InAu2Bi in Pm, monoclinic
functional: PBEsol
density of states within about 0.4 eV of the Fermi level: 0.363 states/eV per atom

Hf3FeCo8 in R3m, rhombohedral, neutral Hf vacancy (next to 12 Co, 1 Fe and 3 Hf), periodic cell with 36 atoms
functional: PBEsol
density of states within about 0.4 eV of the Fermi level: 1.257 states/eV per atom
spin polarisation near the Fermi level: -44.84 %
net spin moment of the cell: 31.43 μB
largest spin moment on one atom: 2.914 μB

CaIr2Ge2 in I4/mmm, tetragonal, neutral Ca vacancy, periodic cell with 25 atoms
functional: r²SCAN
density of states within about 0.4 eV of the Fermi level: 0.318 states/eV per atom

PdSe2 in Pa-3, Ti substituting for Pd, 1 in 8
functional: r²SCAN
density of states within about 0.4 eV of the Fermi level: 0.616 states/eV per atom

Sc4C2SbTe in P-6m2, hexagonal
functional: HSE06
density of states within about 0.4 eV of the Fermi level: 0.245 states/eV per atom

Ta2WN3 in P31m, trigonal, Mo replacing Ta, 1 in every 12 substituted
functional: rev-vdW-DF2
remark: doubtful: the cells may differ in a second way, such as a distortion that only some of them made, so their differences needn't come from the stated change
density of states within about 0.4 eV of the Fermi level: 0.420 states/eV per atom

PtCu3 in Pm-3m, Pd substituting for Pt, 1 in 8
functional: r²SCAN
density of states within about 0.4 eV of the Fermi level: 0.456 states/eV per atom

Mo3W3Si2 in R32, rhombohedral
functional: HSE06
density of states within about 0.4 eV of the Fermi level: 0.349 states/eV per atom
shear modulus (Hill average): 154.5 GPa
Young's modulus (Hill average): 394.2 GPa
highest zone-centre vibration of the computed cell: 342.5 cm⁻¹
energy of mixing from Mo3Si and W3Si in the Pm-3n structure: -6.931 meV/atom
Poisson's ratio (Hill average): 0.276

AlB2-type vanadium diboride in P6/mmm, hexagonal, Te replacing B, doped with 3.12% tellurium
functional: mBEEF
density of states within about 0.4 eV of the Fermi level: 0.455 states/eV per atom

CaMgIn in I4/mmm, tetragonal, neutral In vacancy, periodic cell with 30 atoms
functional: mTASK
density of states within about 0.4 eV of the Fermi level: 0.480 states/eV per atom

Au5Ag4 in I4/mmm, tetragonal, neutral Ag self-interstitial, periodic cell with 27 atoms
functional: PBEsol
density of states within about 0.4 eV of the Fermi level: 0.288 states/eV per atom

BaMg5Al2 in Immm, Zn substituting for Al, 1 in 16
functional: r2SCAN+D3(BJ)-ATM
density of states within about 0.4 eV of the Fermi level: 0.401 states/eV per atom

SnSi15 in P3m1, trigonal, neutral Si vacancy (site 11 of 15), periodic cell with 64 atoms
functional: r²SCAN
density of states within about 0.4 eV of the Fermi level: 0.089 states/eV per atom

YScAl2 in P4/mmm, tetragonal
functional: PBEsol
density of states within about 0.4 eV of the Fermi level: 0.482 states/eV per atom
shear modulus (Hill average): 39.22 GPa
Young's modulus (Hill average): 99.92 GPa
energy of mixing from YAl and ScAl in the Pm-3m structure: 34.62 meV/atom
Poisson's ratio (Hill average): 0.274
longitudinal speed of sound in a polycrystal: 5.789 km/s

AuCu2Sn3 in P-3m1, trigonal, Ge replacing Sn (site 2 of 3), 1 in every 18 substituted
functional: r²SCAN
density of states within about 0.4 eV of the Fermi level: 0.306 states/eV per atom

pentaniobium trisilicide in Fmmm, orthorhombic, Au replacing Si (site 2 of 3), 1 in every 12 substituted
functional: PBEsol
density of states within about 0.4 eV of the Fermi level: 0.404 states/eV per atom